Computed values

compound; system; method; remark; result
bare, unpassivated (001) surface of the C54 polymorph of TiSi₂; "surface Ti atom (bonded to 8 Si, and to N of the adsorbate; 0.1 Å below the adsorbate-free surface's top heavy atom) beside adsorbed atomic N, areal coverage of 0.64 per square nanometer"; RPBE ΔSCF on r²SCAN+rVV10 geometries; "its lab check passed, but had no case like this; the thin slab distorts; the surface is metastable, as it has a lower form; its calibration, in a metal, may not carry over"; core-level Ti 2p3/2 binding energy (from the Fermi level, calibrated to one measured line) 453.88 eV
clean TiN(100) slab; "surface Ti atom (bonded to 5 N, and to P of the adsorbate; 0.1 Å below the adsorbate-free surface's top heavy atom) beside intact adsorbed PH3, areal coverage of 0.86 per square nanometer"; PBEsol ΔSCF on r²SCAN+rVV10 geometries; "its lab check passed, but had no case like this; its calibration, in a metal, may not carry over"; core-level Ti 2p3/2 binding energy (from the Fermi level, calibrated to one measured line) 454.75 eV
hydroxylated anatase TiO₂(001) surface (4.7 terminal OH/nm²); "surface Ti atom (bonded to 4 O, and to O of the adsorbate; 1.5 Å below the adsorbate-free surface's top heavy atom) beside the adsorbed product of the step OH* + CF3COOH → O2CCF3* + H2O, areal coverage of 0.78 per square nanometer"; PBEsol ΔSCF on r²SCAN+rVV10 geometries; "its lab check passed, but had no case like this; the real surface's full reconstruction is left out; its calibration, in a metal, may not carry over; the product may have lower forms; less sure for a transition metal in a compound"; core-level Ti 2p3/2 binding energy (from the vacuum level of the adsorbate-free surface, calibrated to one measured line) 462.98 eV
TiN(001)/a-SiO₂/TiN(001) stack with 1.7 extra O atoms per nm²; "Ti atom (bonded to 5 N at 2.02 to 2.12 Å; 2.2 Å into the electrode from the electrode's outer plane) in a stack"; PBEsol ΔSCF on r²SCAN geometries; "atoms' shifts narrowly missed their lab check; one small model of the interface"; "core-level Ti 2p3/2 binding energy (from the Fermi level, calibrated to one measured line) 455.33 eV; core-level Ti 2p binding-energy shift (relative to the mean line inside the electrode) -0.21 eV; initial-state part of the Ti 2p shift (relative to the mean line inside the electrode) -0.20 eV; final-state (screening) part of the Ti 2p shift (relative to the mean line inside the electrode) -0.01 eV"